| Crystal | Symmetry | Method | Remark | Result | observed |
|---|---|---|---|---|---|
| ZnCdNi4O8 | F-43m | DFT (LDA) | - | ρ 6.464 g/cm3; nearest-neighbor distance averaged over all atoms 1.933 Å; lattice parameter along the a axis 8.220 Å; avg. NN distance at the Zn site (4 neighbors) 1.976 Å | - |
| fcc In | - | DFT-PBEsol | - | ρ 7.431 g/cm3; nearest-neighbor distance averaged over all atoms 3.311 Å; lattice parameter along the a axis 4.682 Å; avg. NN distance at the In site (12 neighbors) 3.311 Å | In (face-centred tetragonal, I4/mmm): density 7.31 g/cm³ (293 K) |
| GeHfCSn | R3m | rev-vdW-DF2 | - | ρ 7.591 g/cm3; nearest-neighbor distance averaged over all atoms 2.320 Å; lattice parameter along the a axis 3.720 Å; c-axis lattice parameter 20.91 Å; avg. NN distance at the Hf site (3 neighbors) 2.209 Å | - |
| CuBiO2 | R-3m | DFT-PBE | - | ρ 9.287 g/cm3; nearest-neighbor distance averaged over all atoms 2.379 Å; lattice parameter along the a axis 3.570 Å; c-axis lattice parameter 14.80 Å; avg. NN distance at the Cu site (6 neighbors) 2.354 Å | - |
| MoFe2Al | Fm-3m | DFT-PBE | not the ground state | ρ 7.769 g/cm3; nearest-neighbor distance averaged over all atoms 2.535 Å; lattice parameter along the a axis 5.854 Å; avg. NN distance at the Mo site (8 neighbors) 2.535 Å | - |
| NiMo2 | I4/mmm | DFT-PBEsol | - | ρ 9.988 g/cm3; nearest-neighbor distance averaged over all atoms 2.631 Å; lattice parameter along the a axis 3.178 Å; c-axis lattice parameter 8.252 Å; avg. NN distance at the Ni site (8 neighbors) 2.638 Å | - |
| Sr2NiCoO6 | P4/mmm | DFT-PBEsol | - | ρ 5.972 g/cm3; nearest-neighbor distance averaged over all atoms 2.037 Å; lattice parameter along the a axis 5.320 Å; c-axis lattice parameter 3.820 Å; avg. NN distance at the Ni site (6 neighbors) 1.900 Å | - |
| La5LuO9 | R3 | DFT-PBEsol | - | ρ 7.288 g/cm3; nearest-neighbor distance averaged over all atoms 2.334 Å; lattice parameter along the a axis 6.673 Å; c-axis lattice parameter 17.96 Å; avg. NN distance at the Lu site (4 neighbors) 2.184 Å | - |